Simulation summary

r²SCAN run on (0 0 1) Ni3Sn2Bi2 surface (C2/m, monoclinic), 15.7 Å film finished: calculated E_g = 0.00 eV
PBE run on (1 1 0) MnZn surface (Pm-3m, cubic), 8.5 Å film (remark: not the ground state) finished: net magnetic moment μ = 1.61 μB/atom
LDA run on NbCrN (P4/nmm), neutral H interstitial, 24-atom cell finished: DOS within ~0.4 eV of E_F = 0.413 states/eV per atom
r²SCAN run on Al5P2As3 (R3m, rhombohedral) finished: hole eff. mass (directional harmonic avg.) = 0.345 m0
PBEsol run on Y2Sc2InN5 (I4mm, tetragonal) finished: enthalpy of formation = -1.50 eV per atom
PBEsol run on ZrTi3O8 (C222), In substituting for Ti (site 1 of 2), 1 in 9 finished: cell parameter a = 5.456 angstrom, lattice constant b = 10.04 angstrom, c lattice constant = 5.417 angstrom, ⟨d⟩ from the doped site to its 6 NNs = 2.149 angstrom, relative change in mean atomic volume = 2.557 %
HSE06@PBE run on BN (P3m1, trigonal), silicon dopant on a boron site (site 1 of 2), under +1% of biaxial strain in the (0001) plane, 1 in 18 (remark: doubtful) finished: calculated largest gap near E_F = 2.237 eV; vs lab value: undoped BN (hexagonal, P63/mmc): band gap = 5.9 eV
PBEsol run on SnPbS2 (P4/mmm, tetragonal) finished: volumetric mass density = 6.580 g/cm³, average nearest-neighbor distance = 2.908 angstrom, average distance d_avg from Pb to the 6 nearest atoms = 2.909 angstrom, average distance d_avg from Sn to the 6 nearest atoms = 2.909 angstrom; vs lab value: SnPbS2 (teallite, GeS type, Pnma): density = 6.501 g/cm³ (298 K, X-ray diffraction)
PBE0@PBE run on (1 0 0) BaCdAsF surface (P4/nmm, tetragonal), 8.8 Å film finished: calculated E_g = 2.19 eV
r²SCAN run on GeSi9 (R3m, rhombohedral), phosphorus dopant on a silicon site (site 4 of 9), 1 in 36 finished: ΔE_sub = 0.28 eV
PBE+D3(BJ) run on SnZnSe2 (R3m, rhombohedral) finished: enthalpy of formation = -0.40 eV per atom
rev-vdW-DF2 run on InGaSe2 (P-3m1), sheet, 1 layer finished: enthalpy of formation = -0.45 eV per atom
PBEsol run on (1 1 0) zinc-blende AlP surface (F-43m, cubic), 15.5 Å film finished: valence band maximum below the vacuum level = 5.72 eV
AM05 run on Ti4AlCN2 (P3m1) finished: DOS within ~0.4 eV of E_F = 0.344 states/eV per atom
PBEsol run on FeIrAl2 (Fm-3m, cubic), zinc dopant on an aluminum site, 6.25% Zn finished: cell parameter a = 5.849 angstrom, ⟨d⟩ from the doped site to its 8 NNs = 2.535 angstrom, relative change in mean atomic volume = 0.172 %
SevenNet-0 (machine-learned potential) run on GaAlAs2 (P-4m2, tetragonal), tin dopant on an aluminum site, under +2% of biaxial strain in the (001) plane, 1 in 8 finished: ΔE_sub = 0.97 eV
r²SCAN run on In2Al3GaSb2As4 (C2, monoclinic) finished: volume per atom = 26.7 Å³ per atom
LDA run on hexagonal close-packed Mg finished: DOS within ~0.4 eV of E_F = 0.386 states/eV per atom
PBE+D3(BJ) run on Bi2Te2Se (R-3m, rhombohedral), free-standing 2D crystal, 1 layer finished: conduction band minimum below the vacuum level = 4.42 eV
PBEsol run on (1 1 0) Ti2Ag surface (I4/mmm, tetragonal), 10.4 Å film (remark: doubtful: it includes the strain energy of another functional's geometry) finished: specific surface energy = 2.04 J/m2
r²SCAN run on Pt2Y (Fd-3m) (remark: doubtful) finished: DOS within ~0.4 eV of E_F = 0.553 states/eV per atom
PBE+D3(BJ) run on (11-20) Mg2AsI surface (R3m, rhombohedral), 6.6 Å film (remark: doubtful: it includes the strain energy of another functional's geometry) finished: specific surface energy = 0.47 J/m2
PBE run on CoNiSi4 (R-3m, rhombohedral), neutral nickel antisite on the silicon site (10-fold site), 24-atom cell finished: DOS within ~0.4 eV of E_F = 0.355 states/eV per atom
AM05 run on OsRu3GeSn3 (P1, triclinic) finished: formation energy referenced to the R3 phases of Ru4GeSn3 and Os4GeSn3 = -5.635 meV per atom
WC run on C15 SrPd2 finished: DOS within ~0.4 eV of E_F = 0.465 states/eV per atom
LDA run on Mg2SSe (R3m, rhombohedral) finished: cell parameter a = 4.055 angstrom, c lattice constant = 19.90 angstrom, volumetric mass density = 2.805 g/cm³, average nearest-neighbor distance = 2.456 angstrom, shortest interatomic distance d_min = 2.426 angstrom
PET-OMat-S (machine-learned potential) run on (1 1 0) TiPdSi surface (F-43m, cubic), 4.1 Å film finished: specific surface energy = 1.74 J/m2
SevenNet-l3i5 (machine-learned potential) run on IrNiGe2 (Pmn21, orthorhombic) finished: enthalpy of formation = -0.35 eV per atom
r2SCAN+rVV10 run on ZrCo6Si4Ge2 (P3m1, trigonal) (remark: doubtful: it includes the strain energy of another functional's geometry) finished: enthalpy of formation = -0.41 eV per atom
EAM (force field) run on Ag3Pd (Pm-3m, cubic) finished: ΔH_mix from the Fm-3m end members Ag and Pd = 60.54 meV per atom
PBE run on PdCo6AgIn4 (Pmm2) finished: DOS within ~0.4 eV of E_F = 1.083 states/eV per atom, near-E_F spin polarization = -52.59 %, maximum site-projected spin moment = 1.567 μB
WC run on PbGe (F-43m), (110) surface, 11.4 Å film (remark: doubtful: it includes the strain energy of another functional's geometry) finished: specific surface energy = 0.60 J/m2